First-principles data

With r²SCAN+rVV10, we obtain for MgSiF6 (space group R-3, #148) a frequency of the lowest-lying optic mode at the zone centre of 133 1/cm and a maximum phonon frequency ω_max at Γ (with NAC) of 870 1/cm.

Calculations on cesium mercury scandium chloride (CsHg2ScCl6) (space group I-4m2, #119) with HSE06 yield a calculated direct band gap of 2.80 eV.

Calculations on cesium bismuth oxide (CsBiO2) (space group C2/c, #15) with r²SCAN yield a dimensionless Fröhlich parameter α (electrons) of 3.57, a large electron polaron binding energy of 137.7 meV, a Fröhlich hole–LO-phonon coupling constant α of 6.81, a mode-averaged longitudinal polar-optical phonon energy of 37 meV, a high-frequency dielectric constant ε_∞ used in the polaron model of 3.61 and a zero-frequency permittivity ε(0) used in polaron modelling of 11.7.

Calculations on lithium beryllium aluminum fluoride (LiBeAlF6) (space group P1, #1) with r²SCAN yield a net spin moment of 0.0 μ_B/atom.